Computed values

## AlB₃P₄ in R3m, neutral B vacancy (V(B)) (site 1 of 3), 32-atom supercell, elemental reference states
r2SCAN+D3(BJ) results
defect formation enthalpy ΔH_f: 3.3 eV

## AlMn in P4/mmm, Hg incorporated on the Al sublattice (Hg(Al)), 1 out of 16
BEEF-vdW results
remark: doubtful: it includes the strain energy of another functional's geometry
substitution energy: 2.4 eV

## Nb₅HfC₄ (100) in C2/m, 6.6 Å thin film
DFT-HSE06 results
remark: doubtful: it includes the strain energy of another functional's geometry
specific surface energy: 2.3 J/m²

## CuAu₃ in Pm3̄m, Hf incorporated on the Cu sublattice (Hf(Cu)), 1 out of 8
DFT-HSE06 results
N(E) within ~0.4 eV of E_F: 0.299 states/eV per atom

## BiNiSe, thin film exposing the (001) face, around 9 Å in thickness
BEEF-vdW results
N(E) within ~0.2 eV of E_F: 0.512 states/eV per atom

## Nb4Pt5Sn5 in P1, Al substituting for Pt (7-fold site), 1 in 10
DFT-PBEsol results
substitution energy: 3.5 eV

## Si₇CGe₆ in R3, neutral O at an interstitial site (Oᵢ), 28-atom supercell
r2SCAN0 results
calculated E_gap (HOMO-LUMO): 1.920 eV

## Ga₃Pt₂Mg₄ (001) in C2/m, 10.9 Å thin film
r2SCAN+D3(BJ)-ATM results
remark: doubtful
N(E) within ~0.2 eV of E_F: 0.372 states/eV per atom